K2P3 (Fmmm) by r2SCAN+rVV10 -> theoretical density 2.04 g/cm³, decomposition energy (negative if stable) -34 meV per atom, E_coh 3.07 eV/atom
BaSrTa2O4N2 (Pmma) by r2SCAN+rVV10 -> ΔHf -2.73 eV/atom
CrFePt2 (P4/mmm), Vac(Fe)^0 center, μ_Fe at the Fe-rich limit by r2SCAN -> defect formation enthalpy ΔHf 0.97 eV
ThZr2N4 (Pnma) by r2SCAN -> bulk elastic modulus 194 GPa